Calculated properties

crystal	symmetry	system	method	remark	result
bare Ir(111)	-	ordered monolayer of the sulfonic acid C6H6O3S (R-SO3H → RSO3* + ½ H2, R = phenyl)	rev-vdW-DF2	not checked against measurements; a thicker slab probably binds a little more strongly; a small difference, which magnifies errors	differential reaction energy per molecule from 3.93 to 4.49 molecules/nm² (negative = favorable) -1.1 eV; differential reaction energy per molecule from 4.49 to 5.24 molecules/nm² (negative = favorable) -1.5 eV
amorphous mixed oxide of indium, gallium and zinc in the atomic proportions 2:1:3	-	In atom (with a share of the trapped electrons; neighbours O at 2.07, 2.21, 2.27 and 2.46 Å; nearest metal Zn at 2.55 Å; 1.76 Å from the defect) at an O vacancy (charge 0; the missing O was bonded to 1 In and 2 Zn; nearest metals Zn at 1.2 Å, In at 1.8 Å, Zn at 2.5 Å, Zn at 3.3 Å and Zn at 3.3 Å)	r2SCAN	such values missed their lab check, which had only other elements; a learned potential made the glass; the sign means little, as η is near 1	quadrupole coupling constant C_Q of ¹¹⁵In 392 MHz; asymmetry ηQ of the quadrupole coupling tensor 0.91
hexagonal pentatitanium trisilicide (Ti5Si3)	P6_3/mcm	vacancy-mediated migration of Zr, Ti-site substitutional–vacancy pair, vacancy also on the Ti site	RPBE on r²SCAN geometries	not checked against measurements; a structure wasn't relaxed in its final electronic state	solute–vacancy binding energy (positive = attractive) 0.02 eV
CuCl2 bulk phase	C2/m	etch reaction CuCl2(s) + 2 SMe2(g) → CuCl2(SMe2)2(g)	r²SCAN+rVV10	-	overall reaction energy, normalized per atom removed -0.25 eV
interstitial H in amorphous SnO2	-	mean over samples, Fermi level at the conduction band minimum, against ½H2	HSE06	a learned potential made the glass; not checked against measurements	formation energy at the most stable site in charge state +1 -1.87 eV; formation energy at the most stable site in charge state -1 (hydride only at charge -1) 0.71 eV
amorphous SiO2 with 4.1 F/nm²	-	ligand transfer F* + AlCl2(CH3) → Cl* + AlFCl(CH3), which hands Cl to a top Si atom (originally bonded to 3 O and 1 F), cell area 1.45 nm²	transition-state theory on ωB97M-V//r²SCAN+rVV10 with a CCSD(T) cluster correction	r2SCAN+rVV10 missed its lab check on barriers; a higher saddle may lie on the way; one patch of a glass that a learned potential made; the products lie above the transition state; the surface is metastable, as it has a lower form	log10 of the pseudo-first-order rate constant in s⁻¹ per free site, from the gas at 1 Torr and 150 °C -4.3; log10 of the pseudo-first-order rate constant in s⁻¹ per free site, from the gas at 1 Torr and 250 °C -3.4; log10 of the pseudo-first-order rate constant in s⁻¹ per free site, from the gas at 1 Torr and 350 °C -2.8; log10 of the first-order rate constant in s⁻¹ for reaction of the adsorbed reactant at 150 °C -1.2; log10 of the first-order rate constant in s⁻¹ for reaction of the adsorbed reactant at 250 °C 1.4; log10 of the first-order rate constant in s⁻¹ for reaction of the adsorbed reactant at 350 °C 3.1
the transition state of the gas-phase protolysis GeH4 + CH3CH2OH → GeH3OCH2CH3 + H2	-	singlet path	ωB97X-D3(BJ)	-	H–H distance of the bond being formed 1.12 Å; Mayer bond-order index for the developing H-H bond 0.43
wurtzite InN	P63mc	Hf on In's site, charge +1	PBEsol	-	shortest Hf–N distance around Hf (×4) 2.06 Å
amorphous In-Ga-Zn oxide (In:Ga:Zn = 1:2:1)	-	O atom (of a hydroxyl; neighbours Ga at 1.89 Å (which has 4 O), Ga at 1.97 Å (5 O); H at 0.984 Å; 0.98 Å from the defect) at interstitial H (charge +1; as a hydroxyl; nearest metals Ga at 2.3 Å, Ga at 2.4 Å, In at 2.8 Å, Ga at 2.9 Å and In at 3.0 Å)	r2SCAN	not checked against measurements; a learned potential made the glass; includes a lasting rearrangement of the glass; without the cell's charged background, about 0.2 eV higher per unit of positive charge; with the core hole its sign may differ	O 1s XPS binding energy shift (initial-state approximation) referenced to the mean of all O sites in the defect-free film 1.22 eV; initial-state O 1s core-level binding energy shift relative to the same atom in the defect-free structure 1.29 eV
amorphous mixed oxide of indium, gallium and zinc in the atomic proportions 1:1:2	-	O atom (bonded to 2 Ga and 1 Zn; 2.83 Å from the defect) at interstitial H (charge -1; as H on metal; nearest metals Zn at 1.6 Å, Zn at 1.9 Å, Ga at 2.5 Å, Zn at 2.6 Å and Ga at 3.0 Å)	HSE06 on r²SCAN geometries	such values missed their lab check; a learned potential made the glass; usually not the lowest form at this charge	NQCC C_Q for ¹⁷O 4.22 MHz
Al	Fm-3m	Au migration by the vacancy mechanism, path: the lowest for long-range travel, on Al's site, paired with a vacancy of Al	PBEsol	-	migration energy 0.55 eV
a-InGaZnO4 cooled at a rate of 3 × 10¹² K/s	-	Ga atom (with a share of the trapped electrons; neighbours O at 1.88, 1.93 and 1.94 Å; nearest metal Zn at 2.40 Å; 1.53 Å from the defect) at an O vacancy with one H 3.6 Å away (charge -1; as H on metal; the missing O was bonded to 2 In and 1 Zn; the metals nearest to the vacant site are Zn at 1.4 Å, Ga at 1.5 Å, In at 2.4 Å, Zn at 2.9 Å and Zn at 3.5 Å)	r2SCAN	not checked against measurements; a learned potential made the glass; metals trap two of the electrons, and in HSE06 such forms are almost never as stable as charge +1; without the cell's charged background, about 0.2 eV higher per unit of positive charge; with the core hole its sign may differ	Ga 1s XPS binding energy shift (initial-state approximation) referenced to the mean of all Ga sites in the defect-free film 0.01 eV; initial-state Ga 1s core-level binding energy shift relative to the same atom in the defect-free structure 0.18 eV